DFT results

r²SCAN+rVV10 predicts that the etch step (*Si)(*SiH)2Si• + CH3Cl(g) → (*Si)(*SiH)2SiCl + CH3(g) (the dangling bond taking Cl from CH3Cl) on H-terminated Si(110) (one H per surface Si atom) (lateral cell size: 1.25 nm²) has a μ⊥(TS) − μ⊥(initial surface) per cell, positive toward the vacuum of 0.19 e Å, a Hirshfeld charge on the reacting Si atom at the transition state of 0.05 e, a Hirshfeld charge on the reacting C atom at the transition state of -0.08 e, a Hirshfeld charge on the reacting Cl atom at the transition state of -0.04 e and an outward dipole difference per cell, μ_final − μ_initial, between the surfaces after and before the step, with any gaseous product desorbed of -0.10 e Å.
r²SCAN+rVV10 predicts that the etch step *Al + *OH + HI(g) → *Al-I + H2O(g) (HI turning OH into H2O) on hydroxylated alpha-phase Al2O3(0001) carrying 5.1 on-top OH and 5.1 bridging OH per nm² (lateral cell size: 1.37 nm²) (remark: the saddle covers only a later part of the step; the saddle may be that of another motion) has a μ⊥(TS) − μ⊥(initial surface) per cell, positive toward the vacuum of -0.10 e Å.
r²SCAN+rVV10 predicts that the reaction O-H* + AlHMe2 → O-AlMe2* + H2 (first ligand exchange) on hydroxylated monoclinic HfO2(-111), with 2.3 terminal OH and 2.3 bridging OH per nm² (1.31 nm² cell) has a μ_after − μ_before for the surface in this step (per cell, outward component, without any gaseous product) of -0.02 e Å.
r²SCAN+rVV10 predicts that the reaction AlCl3(g) → AlCl2* + Cl* (dissociative adsorption; AlCl2 goes to the N rest atom and Cl to the Al adatom) at an adatom and the nearest rest atom (bare Al and bare N) on clean AlN(000-1)-(2×2) surface with Al adatoms (computational cell spanning 1.00 nm^2) has a change in the slab's outward dipole per supercell on going from the initial surface to the saddle point of -0.40 e Å and a surface-normal dipole change per cell (outward positive), from the surface before the step to the adsorbed products of -0.86 e Å.
r²SCAN+rVV10 predicts that the etch step (*Ge)(*GeH)2GeH + Br2(g) → (*GeH)2GeHBr + *GeBr (Br2 breaking the Ge-Ge back bond) on H-terminated Ge(110) (one H per surface Ge atom) (lateral cell size: 1.36 nm²) has an outward dipole difference per cell, μ_final − μ_initial, between the surfaces after and before the step, with any gaseous product desorbed of -0.39 e Å.
r²SCAN+rVV10 gives the etch step NF3(g) → F (on 1 C) + NF2 (near the surface, with no covalent bond to it) (NF3 breaking its N-F bond) on clean, unpassivated diamond(100) (2 × 1) with non-buckled dimers (lateral cell size: 1.01 nm²) (remark: r2SCAN+rVV10's magnetism here may be an artefact) a μ⊥(TS) − μ⊥(initial surface) per cell, positive toward the vacuum of 0.01 e Å.
r²SCAN+rVV10 predicts that the etch step *InF3 + *O + HF(g) + HF(g) → *InF3-F + *O-H + HF(g) (HF splitting its H-F bond over InF3 and O, with a second HF as the proton's relay) on bixbyite-structure In2O3(111) after fluorination, 10.1 F·nm⁻² (at a site with one In that starts bonded to O at 2.09, O at 2.17, O at 2.29, F at 2.11, F at 2.16 and F at 2.24 Å, 1.78 nm² cell) (remark: the saddle covers only a later part of the step; the surface has many forms, and lower ones may exist) has a μ⊥(TS) − μ⊥(initial surface) per cell, positive toward the vacuum of 0.05 e Å.